Simulation summary

Compound & System & Functional & Remark & Result \\
\hline
CH3CN* → CH2CN* + H* on Al-precovered Al/Co-terminated CoAl(110) (14.3 Al/nm²) & 0.91 nm² of surface per periodic cell & r2SCAN+rVV10//rev-vdW-DF2 & the same calculation in rev-vdW-DF2 missed its lab check on clean surfaces' barriers; the slab's lower magnetic state isn't used & activation barrier from the adsorbed reactant 1.11 eV; reverse activation barrier from the separately adsorbed products 1.42 eV; energy of the transition state relative to the gas-phase reactant -0.39 eV; energy of the transition state less that on the clean surface, both relative to the gas 0.62 eV \\
zircon-type hafnium silicate & manganese dopant on a hafnium site (Mn_Hf), charge 0, spin 3/2, about C2v symmetry, nucleus: Mn with 6 O at 1.91 to 2.11 Å, part of the defect and with the most spin & r2SCAN on HSE06 geometries & transition-metal guests' couplings missed their lab check; the orbital term is left out, and may be large & isotropic ⁵⁵Mn hyperfine coupling a -125 MHz; axial ⁵⁵Mn hyperfine coupling b (A∥ = a + 2b) 5.23 MHz \\
a-In–Ga–Zn–O with cation ratio In:Ga:Zn = 10:1:1 & H atom (neighbours In at 1.82 Å (which has 5 O), In at 1.99 Å (4 O); nearest O at 2.60 and 2.66 Å) at an O vacancy with one H 2.6 Å away (charge -1; as H on metal; the missing O was bonded to 3 In; the metals nearest to the vacant site are In at 1.9 Å, In at 2.2 Å, In at 2.3 Å, In at 2.9 Å and Zn at 3.2 Å) & LAK on r2SCAN geometries & such values missed their lab check, which had only other elements; a learned potential made the glass; it may ionize in a larger cell; metals trap two of the electrons, and in HSE06 such forms are almost never as stable as charge +1 & quadrupole coupling C_Q of ²H 0.064 MHz; field-gradient asymmetry η 0.23 \\
H2 adsorbate on Ir(100) & - & rev-vdW-DF2 & this method missed its lab check; some starts fell apart, so it may be short-lived & adsorption energy (negative if bound) -0.05 eV \\
Hf₁/h-BN monolayer (single adatom) & - & rev-vdW-DF2 & the same calculation in r2SCAN+rVV10 missed its lab check on barriers & hopping diffusion barrier in the easiest direction 0.107 eV \\
In_Hf near the a-HfO2/a-InGaZnO4 interface & at a depth of 2.1 Å in amorphous HfO2 from interface 1, 7-fold coordinated by O & hybrid DFT (HSE06) & one site in one model & net spin moment (charge state +1) 0.00 μB; length of the In atom's shortest bond, to O (charge state +1) 2.083 Å; intrinsic atomic orbital (IAO) charge of the In atom (charge state +1) 1.17 e \\
extra W atom in FSG dielectric (SiOF) (7% F) & q = 0, ensemble mean over amorphous models, lowest-energy site in each & DD-PBE0 on r2SCAN geometries & not checked against measurements; the glass is a bond-switching model & solution energy (against a free W atom) -0.89 eV \\
a-Ga-Zn-O (cation ratio Ga:Zn = 1:5) & O atom (neighbours Ga at 1.80 Å (which has 4 O), Zn at 1.89 Å (4 O), Zn at 1.98 Å (4 O)), pristine structure from quench run 3 & r2SCAN ΔSCF & not checked against measurements; a learned potential made the glass & core-level O 1s binding-energy shift (relative to its element's mean in the defect-free film) -0.35 eV \\
SiH3SiH2SiH2 coadsorbed with a pre-existing CH3CH(CH3)O adlayer (4.4 per nm²) on Si-terminated C54-TiSi2(111) & 1.36 nm² of surface per periodic cell & r2SCAN+rVV10//rev-vdW-DF2 & the same calculation in rev-vdW-DF2 missed its lab check on clean surfaces; the surface itself rearranges; the layer rearranges into a higher form than its reference, and a lower one may exist; the layer has a lower arrangement that the search missed; the search may have missed a lower arrangement of the layer & formation energy (against SiH4(g) and H2(g)) 0.67 eV; change in adsorption energy from the clean surface (positive if weaker) 1.47 eV \\
gas-phase dissociation Hf(OMe)4(NMe3) → Hf(OMe)4 + NMe3 & - & ωB97M-V//ωB97X-D3(BJ) & not checked against measurements & bond dissociation energy at 0 K 0.81 eV \\
reaction N2H4* → 2 NH2* on Ru(0001) precovered with 2.0 tmm per nm² & 1.02 nm² cell, tmm: trimethylenemethane & harmonic transition-state theory on rev-vdW-DF2 & this method missed its lab check on clean surfaces' barriers & log10 of the forward rate constant in s⁻¹ (200 °C) 10.7; log10 of the forward rate constant in s⁻¹ (300 °C) 11.2; log10 of the forward rate constant in s⁻¹ (400 °C) 11.5; log10 of the backward rate constant in s⁻¹ (300 °C, per site at unit coverages) -5.9 \\
the reaction MoOCl4* → MoCl4* + O* on Mo(110) precovered with 14.3 Al per nm² & 1.12 nm² cell & harmonic transition-state theory on r2SCAN+rVV10//rev-vdW-DF2 & the same calculation in rev-vdW-DF2 missed its lab check on clean surfaces' barriers; it may split as it lands; the saddle has no imaginary mode on a rigid slab; may be too fast, as any rise to the separated fragments isn't counted & log10 of the forward rate constant in s⁻¹ (200 °C) 6.3; log10 of the forward rate constant in s⁻¹ (300 °C) 7.4; log10 of the forward rate constant in s⁻¹ (400 °C) 8.2 \\
F diffusion along a Σ9 symmetric tilt grain boundary in bcc W with (221) boundary plane and [1-10] tilt axis & - & RPBE & the same calculation in r2SCAN missed its lab check; may depend on the cell's width & activation energy including any defect formation (along [1-10]) 1.77 eV; activation energy including any defect formation (along [11-4]) 1.91 eV; activation energy in the easiest direction minus the bulk's 0.63 eV; activation energy in the easiest direction minus the bulk's, plus the segregation energy -2.77 eV \\
amorphous HfO2 on an amorphous InGa3Zn2O8 substrate & Hf atom (bonded to 6 O at 2.02 to 2.32 Å and 2 F at 2.14 to 2.50 Å; bonded to the added F; 0.2 Å into the amorphous HfO2 from the interface) at an O vacancy with added 2 F (charge 0; 0.2 Å into the amorphous HfO2 from the interface) in a stack & HSE06 ΔSCF & atoms' shifts narrowly missed their lab check; one small model of the interface; includes a wider rearrangement of the stack; a lower structure may be missing; the frozen core made Hf's shifts 21% too large in test molecules & core-level Hf 4f binding-energy shift (relative to the mean line inside the amorphous HfO2 without the defect) 0.00 eV \\
clean InP(110) & surface In atom (bonded to 3 P, and to As of the adsorbate; 0.5 Å below the adsorbate-free surface's top heavy atom) beside intact adsorbed AsH3, adsorbate coverage of 0.68 per nm² & HSE06 ΔSCF on r2SCAN+rVV10 geometries & its lab check passed, but had no case like this; its calibration, in a metal, may not carry over & core-level In 3d5/2 binding energy (from the vacuum level of the adsorbate-free surface, calibrated to one measured line) 449.33 eV \\
α-AlF3(01-12) at its fivefold site & ligand transfer F* + SiBr4 → Br* + SiFBr3, which hands Br to a top Al atom (originally bonded to 5 F), 1.92 nm² cell & r2SCAN+rVV10 & the ligand ends on another atom & Br-Al distance in the product between the atoms that were meant to bond 4.03 Å \\